amorphous InGaZnO4 of low density (4.75 g/cm³), Ga atom (bonded to 4 O at 1.81 to 1.92 Å), defect-free, quenched sample 7 by DFT-r2SCAN (remark: such values missed their lab check; a learned potential made the glass) => ⁷¹Ga quadrupolar coupling constant C_Q -20.2 MHz, electric-field-gradient (EFG) asymmetry η 0.34
amorphous In-Ga-Zn oxide (In:Ga:Zn = 2:1:2), Ga atom (with a share of the trapped electrons; neighbours O at 1.90, 1.93, 1.93 and 2.11 Å; nearest metal Zn at 2.52 Å; 1.67 Å from the defect) at an O vacancy (charge 0; the missing O was bonded to 1 In, 1 Ga and 2 Zn; nearest metals Zn at 1.5 Å, Ga at 1.7 Å, In at 1.9 Å, Zn at 2.6 Å and Zn at 3.6 Å) by DFT-r2SCAN (remark: such values missed their lab check; a learned potential made the glass) => ⁷¹Ga quadrupolar coupling constant C_Q 12.1 MHz, electric-field-gradient (EFG) asymmetry η 0.68
Ga2O3 in the amorphous state, Ga atom (neighbours O at 1.85, 1.89 and 1.93 Å; H at 1.69 and 1.81 Å; nearest metal Ga at 3.15 Å; 1.57 Å from the defect) at an O vacancy holding two H (charge 0; as two H on metals; the missing O was bonded to 3 Ga; nearest metals Ga at 1.6 Å, Ga at 1.8 Å, Ga at 2.7 Å, Ga at 2.8 Å and Ga at 3.4 Å) by HSE06 on r2SCAN geometries (remark: such values missed their lab check; a learned potential made the glass) => ⁷¹Ga quadrupolar coupling constant C_Q -14.1 MHz, electric-field-gradient (EFG) asymmetry η 0.30
amorphous InGaZnO_x (In/Ga/Zn molar ratio 1/3/2), Ga atom (bonded to 4 O; 2.67 Å from the defect) at an O vacancy holding two H (charge +2; as one H on metal and a hydroxyl; the missing O was bonded to 2 In and 1 Ga; nearest metals Ga at 1.9 Å, In at 2.1 Å, In at 2.2 Å, Ga at 3.2 Å and Ga at 3.2 Å) by HSE06 on r2SCAN geometries (remark: such values missed their lab check; a learned potential made the glass) => ⁷¹Ga quadrupolar coupling constant C_Q 18.7 MHz
amorphous InGaZnO_x (In/Ga/Zn molar ratio 2/2/1), Ga atom (bonded to 4 O at 1.80 to 1.86 Å), quenched structure 6, no defects by HSE06 on r2SCAN geometries (remark: such values missed their lab check; a learned potential made the glass) => ⁷¹Ga quadrupolar coupling constant C_Q -17.1 MHz